| Compound | System | Functional | Remark | net GPC (Ir, 400 °C) [atoms/nm²] |
|---|---|---|---|---|
| three-step Ir(MeCp)(COD)/NH₃/H₂ process for thermal ALD of Ir on Ir(111) | doses: 10 Pa for 2 s then 100 Pa for 10 s then 100 Pa for 10 s, with 5 s purges, cod: 1,5-cyclooctadiene | a mean-field microkinetic model on optB88-vdW//rev-vdW-DF2 (worse than guessing on published processes) | this model missed its lab check; the model has no sink for the precursor's carbon, so any that stays limits growth; self-limited growth; the cycles swing, perhaps falsely, and their mean is taken | 0.90 |